{"compound": "the gas-phase dissociative electron attachment e⁻ + CH3CF2CH3 → CH3CFCH3⁻ + F", "system": "parent molecule: 2,2-difluoropropane", "method": "PBE0-D3(BJ)//ωB97X-D3(BJ)", "remark": "not checked against measurements", "thermodynamic threshold (T = 0 K) [eV]": 5.07}
{"compound": "Si(OH) + H⁺ + 2e⁻ channel in the electron ionization of gas-phase SiH(OH)", "method": "ωB97M-V//ωB97X-D3(BJ)", "remark": "not checked against measurements", "thermodynamic threshold (T = 0 K) [eV]": 16.62}